{"formula": "orthorhombic perovskite calcium ruthenium trioxide", "xc": "r2SCAN meta-GGA", "density [g/cm3]": 5.54, "E_hull (compound itself excluded from the hull) [meV/atom]": -30, "cohesive energy of the solid [eV per atom]": 5.46, "density of states at the Fermi level [per eV per atom]": 0.37}
{"formula": "calcium pyroborate", "sg": "P2_1/c", "xc": "r2SCAN meta-GGA", "density [g/cm3]": 2.75, "E_hull (compound itself excluded from the hull) [meV/atom]": 6, "cohesive energy of the solid [eV per atom]": 6.48, "measured": "density = 2.85 g/cm³"}
{"formula": "CuScSe2", "sg": "P-3m1", "xc": "r2SCAN+rVV10", "density [g/cm3]": 5.28, "cohesive energy of the solid [eV per atom]": 4.65, "measured": "CuScSe2 (trigonal, P-3): density = 5.39 g/cm³ (X-ray)"}
{"formula": "MnInAsO6", "sg": "P312", "xc": "r2SCAN+U", "density [g/cm3]": 6.01, "E_hull (compound itself excluded from the hull) [meV/atom]": -31}
{"formula": "Ta3Zn2GaC", "sg": "Fd-3m", "xc": "r2SCAN meta-GGA", "density [g/cm3]": 12.63, "E_hull (compound itself excluded from the hull) [meV/atom]": 3, "cohesive energy of the solid [eV per atom]": 5.73, "density of states at the Fermi level [per eV per atom]": 0.32}
{"formula": "OsB2", "sg": "P63/mmc", "xc": "r2SCAN meta-GGA", "density [g/cm3]": 12.97, "E_hull (compound itself excluded from the hull) [meV/atom]": 13, "cohesive energy of the solid [eV per atom]": 7.01, "density of states at the Fermi level [per eV per atom]": 0.31, "measured": "OsB2 (Pmmn): density = 12.828 g/cm³ (X-ray)"}
{"formula": "Zr3Ru5SiSb2", "sg": "P3m1", "xc": "r2SCAN meta-GGA", "density [g/cm3]": 9.31, "E_hull (compound itself excluded from the hull) [meV/atom]": 7, "cohesive energy of the solid [eV per atom]": 6.03}
{"formula": "CrGeMoO6", "sg": "P4_2nm", "xc": "r2SCAN+U", "density [g/cm3]": 5.76, "E_hull (compound itself excluded from the hull) [meV/atom]": 3}
{"formula": "CdZn2Sb3", "sg": "P2_1/c", "xc": "r2SCAN meta-GGA", "density [g/cm3]": 6.15, "cohesive energy of the solid [eV per atom]": 2.01}
{"formula": "CsSnBi", "sg": "Cmc21", "xc": "r2SCAN meta-GGA", "density [g/cm3]": 6.16, "E_hull (compound itself excluded from the hull) [meV/atom]": -10, "cohesive energy of the solid [eV per atom]": 2.46}
{"formula": "ordered Sn0.5Ge0.25Si0.25", "sg": "P6_3mc", "xc": "r2SCAN meta-GGA", "density [g/cm3]": 5.02, "E_hull (compound itself excluded from the hull) [meV/atom]": 94, "cohesive energy of the solid [eV per atom]": 3.67}
{"formula": "Sc4TiTaMo4C10", "sg": "R-3m", "xc": "r2SCAN meta-GGA", "density [g/cm3]": 6.89, "E_hull (compound itself excluded from the hull) [meV/atom]": 13, "cohesive energy of the solid [eV per atom]": 6.93, "density of states at the Fermi level [per eV per atom]": 0.46}